Formula  Symmetry  Case  Method  Remark  Result
lithium hexafluorobismuthate (LiBiF₆)  P3̄  (0001) slab  r2SCAN+rVV10  about 1.0 eV less on a face of like energy  semilocal ionisation energy 10.97 eV; semilocal electron affinity 9.74 eV
CuLuPt₂  P4/mmm  -  r²SCAN  -  density 16.25 g/cm³; energy above competing phases -17 meV/atom; cohesive energy 5.83 eV/atom; states at Fermi level 0.14 per eV per atom